Simulation summary

Compound & Symmetry & System & Theory & Remark & S (300 K, doping 1e+18 cm⁻³) [uV/K] & S (300 K, doping 1e+19 cm⁻³) [uV/K] & S (300 K, doping 1e+20 cm⁻³) [uV/K] & S (300 K, doping 1e+21 cm⁻³) [uV/K] \\
\hline
Cu₄Te₄Ti & I4̄2m & conduction electrons & r2SCAN + SOC & The undoped crystal's own electrons and holes change the coefficient by 10 μV/K or more up to 10¹⁹ per cm³ at 900 K, and the second set's often at heavier doping and lower temperature too. Those values hang on the gap, and on giving electrons and holes the same relaxation time. r2SCAN usually makes a gap too narrow. HSE06 gives these bands a gap of 1.47 eV & -584 & -386 & -197 & -67 \\